DFT results

Within r²SCAN, La incorporated on the Dy sublattice in cubic dysprosium(III) oxide (lattice site of multiplicity 8 and Wyckoff letter a, bonded to 6 O, bond lengths averaging 2.28 Å) is found to have a nearest-neighbor La-O distance (charge state -1) of 2.40 angstrom and a La displacement from the ideal lattice site, charge state -1 of 0.15 angstrom.